formula  symmetry  case  theory  remark  result
pristine Ti(0001)  -  ordered monolayer of the amine C4H11N (R-NH2 → RNH2*, R = butyl)  r²SCAN+rVV10 on rev-vdW-DF2 geometries  not checked against measurements; r2SCAN+rVV10's magnetism here may be an artefact; a small difference, which magnifies errors; at one density or more, without spin, though the layer may be magnetic  energy change per molecule added on taking the packing density from 3.85 to 4.49 per nm² (negative if energy is released) -1.1 eV; energy change per molecule added on taking the packing density from 4.49 to 5.39 per nm² (negative if energy is released) -0.7 eV
amorphous multicomponent oxide with In, Ga and Zn cations in a mole ratio of 4:1:1  -  O atom (bonded to 3 In; 3.03 Å from the defect) at an O vacancy (charge 0; the missing O was bonded to 4 In; nearest metals In at 1.9 Å, In at 2.2 Å, In at 2.3 Å, In at 2.7 Å and In at 3.9 Å)  r2SCAN  such values missed their lab check; a learned potential made the glass  C_Q(¹⁷O) 5.27 MHz; EFG asymmetry parameter η 0.56
AgCl(100)  -  top Ag atom (originally bonded to 4 Cl) carrying 1 C2H5 (the surface has 1 Cl fewer), 1.81 nm² cell  r²SCAN+rVV10  a state may be metastable; the whole slab distorted, so it may not be the real surface  Bader atomic charge of Ag 0.38 e; Σq_Bader over the ligands -0.07 e; outward displacement of the Ag atom -0.01 Å; d_min(Ag–surface) 2.51 Å; no. of Ag-surface bonds left 1
cubic Sc2O3  Ia-3, #206  Mg_Sc-F_O complex, in its lowest form at each charge  r2SCAN  the pair may not be bound; one charge would lose its carrier to a band; not checked against measurements  (0/2-) CTL above the VBM 4.74 eV; rate of change with pressure of ET − EV for the (0/-2) level 17 meV/GPa; d(EC − ET)/dp, 0/-2 level -9 meV/GPa
amorphous multicomponent oxide with In, Ga and Zn cations in a mole ratio of 3:1:1  -  O atom (bonded to 3 In and 1 Zn; 3.52 Å from the defect) at interstitial H (charge -1; as a hydroxyl; nearest metals Zn at 2.4 Å, In at 2.6 Å, Ga at 2.6 Å, In at 2.7 Å and In at 2.9 Å)  LAK on r²SCAN geometries  such values missed their lab check; a learned potential made the glass; metals trap two of the electrons, and in HSE06 such forms are almost never as stable as charge +1; includes a lasting rearrangement of the glass  C_Q(¹⁷O) 1.28 MHz
gas-phase dissociative electron attachment e⁻ + BCl2(dmp) → BCl2⁻ + dmp  -  dmp: 3-dimethylaminopropyl  CCSD(T)//ωB97X-D3(BJ)  not checked against measurements  minimum energy thermochemically required for the reaction at 0 K 4.06 eV
amorphous GaZnO_x (Ga/Zn = 1/2)  -  Zn atom (bonded to 4 O; 3.54 Å from the defect) at interstitial H (charge -1; as a hydroxyl; nearest metals Zn at 2.3 Å, Zn at 2.4 Å, Zn at 2.6 Å, Zn at 2.7 Å and Ga at 3.0 Å)  LAK on r²SCAN geometries  such values missed their lab check; a learned potential made the glass; metals trap two of the electrons, and in HSE06 such forms are almost never as stable as charge +1; includes a lasting rearrangement of the glass  ⁶⁷Zn NQCC (C_Q) 23.5 MHz
gas-phase dissociative electron attachment e⁻ + TaCl5(NCMe) → TaCl4(NCMe)⁻ (rearranged) + Cl  -  NCMe: acetonitrile  PBE0-D3(BJ)//ωB97X-D3(BJ)  not checked against measurements  minimum energy thermochemically required for the reaction at 0 K 0.81 eV